DFT results

Compound  Symmetry  System  Theory  Result
rhombohedral VO  R-3m, rhombohedral  starting from the R-3m structure  WC  DOS near EF (about ±0.4 eV) 0.682 states/eV per atom
hexagonal Zr3PtNiAgAl3  P-62m, hexagonal  -  HISS  DOS near EF (about ±0.4 eV) 0.328 states/eV per atom
Y5Ti3N8  R-3m  -1.6% uniaxial strain along [1-100]  DFT (r2SCAN)  DOS near EF (about ±0.4 eV) 0.271 states/eV per atom; E_strained − E_unstrained 3.488 meV per atom; uniaxial stress (+ tensile, − compressive) -5.655 GPa
Y3As4  I-43d  -  DFT (PBEsol)  DOS near EF (about ±0.4 eV) 0.626 states/eV per atom
MoCo2Pt  I4/mmm  -  DFT (LDA)  DOS near EF (about ±0.4 eV) 1.240 states/eV per atom; max. atomic spin moment ms 0.608 μB
VSn3S7Se  P3m1  -  DFT (r2SCAN)  DOS near EF (about ±0.4 eV) 0.277 states/eV per atom; spin polarization around the Fermi energy 76.23 %; max. atomic spin moment ms 1.459 μB
Hf3MnPd12  P4/mmm  +4.5% shear strain between [001] and [110]  HISS  DOS near EF (about ±0.4 eV) 0.169 states/eV per atom; spin polarization around the Fermi energy 0.52 %
L12 PtNi3  Pm-3m  no spin  DFT (r2SCAN)  DOS near EF (about ±0.4 eV) 1.942 states/eV per atom; E − E(FM start) 109.0 meV per Ni atom
monoclinic CoNi7Si2Ge2  Pm, monoclinic  P = 5 GPa  WC  DOS near EF (about ±0.4 eV) 0.454 states/eV per atom
tetragonal Fe2InSi  P4/mmm, tetragonal  AFM stacking of FM (100) layers  DFT (r2SCAN)  DOS near EF (about ±0.4 eV) 0.697 states/eV per atom; max. atomic spin moment ms 1.874 μB; energy relative to the ferromagnetically initialized state 28.44 meV per Fe atom
Ti2Rh8Zn3InGa2  I4/mmm  -  DFT (LDA)  DOS near EF (about ±0.4 eV) 0.266 states/eV per atom
Mo3VS2Se6  Pm  -1.2% biaxial strain in the (001) plane  r²SCAN+D3(BJ)  DOS near EF (about ±0.4 eV) 0.273 states/eV per atom; E_strained − E_unstrained 3.900 meV per atom; average in-plane stress (tensile positive) -2.793 GPa